Calculated properties

Crystal  Space group  System  Theory  Remark  Result
As1 O5 Ta1  -  (100) thin film, about 10 Å thick (on the ordered crystal's own axes), with Se for the outermost O  DFT (PBEsol)  doubtful  calculated smallest direct gap 0.774 eV
Au1 Br4 Cl2 Cu1 Rb2  #139  -  r2SCAN meta-GGA  -  calculated smallest direct gap 0.489 eV
ordered Hg0.8Zn0.2Se0.8Te0.2(010) slab  #44  8.7 Å film  HSE06 hybrid DFT  -  calculated smallest direct gap 1.208 eV
Bi1 Li9 Sb2  #71  -  HISS+SOC  -  calculated smallest direct gap 1.268 eV
Ga4SiO8  C2/m  (001) surface, 15.1 Å film  r2SCAN meta-GGA  -  calculated smallest direct gap 1.816 eV
ZnAlSbTe  R3m  (11-20) surface, 6.5 Å film  TM  -  calculated smallest direct gap 0.752 eV
Ge1 N2 Sr2(110) slab  #64  9.7 Å film  HSE06 hybrid DFT  -  calculated smallest direct gap 1.095 eV
half-Heusler TiIrAs  F-43m  (110) surface, 10.4 Å film  HSE06 hybrid DFT  -  calculated smallest direct gap 0.484 eV
CsHIF7  P-1  (010) surface, 15.5 Å film  HSEsol+SOC  -  calculated smallest direct gap 5.952 eV
CaBi2O4  C2/m  -  HSE06 hybrid DFT  -  calculated smallest direct gap 3.198 eV
Au1 Cl6 Cu1 Rb2(100) slab  #139  14.0 Å film  N12-SX  -  calculated smallest direct gap 1.608 eV
Au1 Rb1 S2 Se1(001) slab  #15  13.7 Å film  DFT-LDA  -  calculated smallest direct gap 1.716 eV
Ba1 La2 O6 Sn1(001) slab  #14  4.4 Å film  HSE06 hybrid DFT  -  calculated smallest direct gap 3.156 eV
Ba2OHI  C2/m  (100) surface, 18.2 Å film  HISS  -  calculated smallest direct gap 4.380 eV
boron monoselenide  #42  freestanding sheet, 2 layers  HISS  doubtful: the result may owe much to the strain of another method's geometry  calculated smallest direct gap 4.388 eV; hole mass (harmonic mean over directions) 7.418 m_e
H2 Rb2 Te1(010) slab  #15  11.8 Å film  HSE06 hybrid DFT  -  calculated smallest direct gap 2.904 eV